{"compound": "ZnLi2SiSe4", "space_group": "Pc", "method": "HSE06 with spin-orbit coupling", "Rashba parameter at the conduction band minimum (HSE06) [eV Å]": 0.08, "uniaxial spin fraction at the CB edge (HSE06) [%]": 52, "overall weight of one spin axis in the CB-edge spin texture with the HSE06 hybrid functional [%]": 52, "ΔE_valley (VBM, HSE06) [meV]": 0.000, "direct–fundamental bandgap difference ΔEg in HSE06 with SOC [eV]": 0.11}
{"compound": "cinnabar HgTe", "method": "HSE06 with spin-orbit coupling", "Rashba parameter at the conduction band minimum (HSE06) [eV Å]": 0.27, "uniaxial spin fraction at the CB edge (HSE06) [%]": 90, "overall weight of one spin axis in the CB-edge spin texture with the HSE06 hybrid functional [%]": 89, "ΔE_valley (VBM, HSE06) [meV]": 0.000, "direct–fundamental bandgap difference ΔEg in HSE06 with SOC [eV]": 0.05}